At the r2SCAN+rVV10 level, a surface Cu atom (bonded to 11 Cu, and to Si of the adsorbate; 1.2 Å below the adsorbate-free surface's top heavy atom) beside the adsorbed product of the step SiH2Cl2 → SiH2Cl* + Cl* on pristine Cu(110) (adsorbed at a surface density of 0.93 × 10¹⁴ per cm²) (remark: the product may have lower forms) shows a min. Cu-Cu bond distance of 2.45 angstrom, a longest Cu–Cu bond length of 2.56 angstrom and a Cu(surface)-Si(adsorbate) bond distance of 2.37 angstrom.